DFT results

When intermetallic PtTl2 (space group #140) is calculated with r²SCAN, the intensity reflection coefficient at 450 nm is 60 %, the intensity reflection coefficient at 550 nm is 63 %, the intensity reflection coefficient at 633 nm is 69 % and the intensity reflection coefficient at 650 nm is 69 %. When LaPd9Zn3 (space group C2/m) is calculated with r²SCAN, the intensity reflection coefficient at 450 nm is 53 %, the intensity reflection coefficient at 550 nm is 53 %, the intensity reflection coefficient at 633 nm is 55 % and the intensity reflection coefficient at 650 nm is 56 %. When intermetallic Ru2CrAl (space group #123) is calculated with r²SCAN, the intensity reflection coefficient at 450 nm is 56 %, the intensity reflection coefficient at 550 nm is 56 %, the intensity reflection coefficient at 633 nm is 62 % and the intensity reflection coefficient at 650 nm is 63 %. When TbBe13 (space group Fm-3c) is calculated with r²SCAN, the intensity reflection coefficient at 450 nm is 43 %, the intensity reflection coefficient at 550 nm is 48 %, the intensity reflection coefficient at 633 nm is 48 % and the intensity reflection coefficient at 650 nm is 48 %. When RhSn4 (space group Ccce) is calculated with r²SCAN, the intensity reflection coefficient at 450 nm is 64 %, the intensity reflection coefficient at 550 nm is 63 %, the intensity reflection coefficient at 633 nm is 62 % and the intensity reflection coefficient at 650 nm is 61 %. When intermetallic CaMgNi (space group #189) is calculated with r²SCAN, the intensity reflection coefficient at 450 nm is 67 %, the intensity reflection coefficient at 550 nm is 67 %, the intensity reflection coefficient at 633 nm is 66 % and the intensity reflection coefficient at 650 nm is 66 %. When intermetallic Mg4Pd2InAl (space group #187) is calculated with r²SCAN, the intensity reflection coefficient at 450 nm is 50 %, the intensity reflection coefficient at 550 nm is 59 %, the intensity reflection coefficient at 633 nm is 63 % and the intensity reflection coefficient at 650 nm is 63 %. When Zr2Ni2In (space group P42/mnm) is calculated with r²SCAN, the intensity reflection coefficient at 450 nm is 51 %, the intensity reflection coefficient at 550 nm is 55 %, the intensity reflection coefficient at 633 nm is 54 % and the intensity reflection coefficient at 650 nm is 53 %. We ran r²SCAN on intermetallic CaCu2Al10 (space group #69) and found that its intensity reflection coefficient at 450 nm is 78 %, its intensity reflection coefficient at 550 nm is 77 %, its intensity reflection coefficient at 633 nm is 77 % and its intensity reflection coefficient at 650 nm is 78 %. When the calcium rhodium boride Ca2Rh2B (space group #15) is calculated with r²SCAN, the intensity reflection coefficient at 450 nm is 43 %, the intensity reflection coefficient at 550 nm is 51 %, the intensity reflection coefficient at 633 nm is 52 % and the intensity reflection coefficient at 650 nm is 52 %. We ran r²SCAN on intermetallic LaSc2MgPt2 (space group #164) and found that its intensity reflection coefficient at 450 nm is 43 %, its intensity reflection coefficient at 550 nm is 56 %, its intensity reflection coefficient at 633 nm is 54 % and its intensity reflection coefficient at 650 nm is 55 %. When Ta4SiB (space group #124) is calculated with r²SCAN, the intensity reflection coefficient at 450 nm is 51 %, the intensity reflection coefficient at 550 nm is 52 %, the intensity reflection coefficient at 633 nm is 54 % and the intensity reflection coefficient at 650 nm is 55 %. We ran r²SCAN on intermetallic ZrAu2Zn (space group #59) and found that its intensity reflection coefficient at 450 nm is 44 %, its intensity reflection coefficient at 550 nm is 48 %, its intensity reflection coefficient at 633 nm is 53 % and its intensity reflection coefficient at 650 nm is 54 %. When intermetallic La3Mg3Pt2Cu (space group #189) is calculated with r²SCAN, the intensity reflection coefficient at 450 nm is 45 %, the intensity reflection coefficient at 550 nm is 62 %, the intensity reflection coefficient at 633 nm is 64 % and the intensity reflection coefficient at 650 nm is 65 %. When Mg3Zn2 (space group P42/mnm) is calculated with r²SCAN, the intensity reflection coefficient at 450 nm is 84 %, the intensity reflection coefficient at 550 nm is 84 %, the intensity reflection coefficient at 633 nm is 83 % and the intensity reflection coefficient at 650 nm is 83 %. When skutterudite LaOs4P12 is calculated with r²SCAN, the intensity reflection coefficient at 450 nm is 45 %, the intensity reflection coefficient at 550 nm is 43 %, the intensity reflection coefficient at 633 nm is 43 % and the intensity reflection coefficient at 650 nm is 42 %. When Zr3NiIr2In2Al (space group Amm2) is calculated with r²SCAN, the intensity reflection coefficient at 450 nm is 52 %, the intensity reflection coefficient at 550 nm is 53 %, the intensity reflection coefficient at 633 nm is 53 % and the intensity reflection coefficient at 650 nm is 54 %. We ran r²SCAN on BaSr2Au6 (space group P6/mmm) and found that its intensity reflection coefficient at 450 nm is 36 %, its intensity reflection coefficient at 550 nm is 47 %, its intensity reflection coefficient at 633 nm is 43 % and its intensity reflection coefficient at 650 nm is 42 %. When Hg2GeSe (space group #31) is calculated with r²SCAN+rVV10, the intensity reflection coefficient at 450 nm is 50 %, the intensity reflection coefficient at 550 nm is 54 %, the intensity reflection coefficient at 633 nm is 49 % and the intensity reflection coefficient at 650 nm is 49 %. We ran r²SCAN on intermetallic SrCaGa3 (space group #63) and found that its intensity reflection coefficient at 450 nm is 40 %, its intensity reflection coefficient at 550 nm is 51 %, its intensity reflection coefficient at 633 nm is 53 % and its intensity reflection coefficient at 650 nm is 52 %. We ran r²SCAN on L12 Ni3In and found that its intensity reflection coefficient at 450 nm is 53 %, its intensity reflection coefficient at 550 nm is 67 %, its intensity reflection coefficient at 633 nm is 71 % and its intensity reflection coefficient at 650 nm is 71 %. When intermetallic Mg2Pd3In (space group #164) is calculated with r²SCAN, the intensity reflection coefficient at 450 nm is 39 %, the intensity reflection coefficient at 550 nm is 58 %, the intensity reflection coefficient at 633 nm is 74 % and the intensity reflection coefficient at 650 nm is 77 %. When Pd6Zn5In (space group Cmmm) is calculated with r²SCAN, the intensity reflection coefficient at 450 nm is 44 %, the intensity reflection coefficient at 550 nm is 54 %, the intensity reflection coefficient at 633 nm is 63 % and the intensity reflection coefficient at 650 nm is 65 %. We ran r²SCAN on hcp Mg and found that its intensity reflection coefficient at 450 nm is 92 %, its intensity reflection coefficient at 550 nm is 92 %, its intensity reflection coefficient at 633 nm is 92 % and its intensity reflection coefficient at 650 nm is 92 %.